The (110) face of Co-Ga-Al compound Co₂GaAl (space group Fm3̄m, cubic) (4.0 Å thick) was studied in DFT-PBEsol, where its calculated electronic band gap equals 0.00 eV.

SnTiMg₂Cu₄S₂Te₆ (space group Cm, monoclinic) was studied in B1WC (remark: doubtful: it includes the strain energy of another functional's geometry), where its ΔH_mix relative to Cu₂MgSnSTe₃ (Cm) and Cu₂MgTiSTe₃ (Cm) equals 1.786 meV/atom.

Within HSE06+D3, a sheet of ZrTiS4 (space group P2/m) (1 layer) is found to have a calculated minimum vertical band gap of 1.304 eV and a hole effective mass (harmonic mean over directions) of 0.225 m_e.

The (100) face of SrCrMn₂F₈ (strontium chromium manganese fluoride) (space group Cmmm, orthorhombic) (7.0 Å thick) was studied in AM05 (remark: not the ground state), where its ionization potential (IP) equals 3.51 eV.

Within r²SCAN+SOC, the point defect Y(Sc)⁰ in Y-Sc-Ag-Cu compound YScAgCu (space group P4mm, tetragonal) (32-atom supercell, referenced to the pure elements) (remark: doubtful: it includes the strain energy of another functional's geometry) is found to have an E_form of 0.07 eV.

The (100) surface of AgCuF3 (space group Pnma) (5.5 Å film) was studied in HISS (remark: doubtful: the cells may differ in a second way, such as a distortion that only some of them made, so their differences needn't come from the stated change), where its calculated electronic band gap equals 3.92 eV.

Within PBEsol+SOC, the (101̄0) face of Nb-Co-Sn compound Nb₂Co₃Sn (space group P6₃/mmc, hexagonal) (4.3 Å thick) (remark: doubtful) is found to have a work function Φ of 4.37 eV.

Within DFT-PBEsol, the point defect V(Ir)⁰ in IrRhCuSi (iridium rhodium copper silicide) (space group F4̄3m, cubic) (32-atom simulation cell) is found to have a DOS near E_F (about ±0.4 eV) of 0.457 states/eV per atom.

Cd2BiSbAs2O10 (space group P1) was studied in MACE-MPA-0 (machine-learned potential), where its atomic volume equals 15.4 Å3/atom.

The point defect V(Sn)⁰ in Ti-Zn-Sn compound Ti₂ZnSn (space group P4/mmm, tetragonal) (32-atom supercell, referenced to the pure elements) was studied in hybrid DFT (HSE06) (remark: doubtful: it includes the strain energy of another functional's geometry), where its E_form equals 3.55 eV.

Within DFT-PBEsol, V substituting for Ge in Cu2ZnGeTe4 (space group I-42m) (1 in 5) (remark: doubtful) is found to have a total spin moment m_s of the cell of 1.099 Bohr magnetons.

Within TASK, Y2VPO8 (space group I-4m2) is found to have a calculated largest energy gap near the Fermi level of 3.855 eV and a calculated HOMO-LUMO gap of 3.855 eV.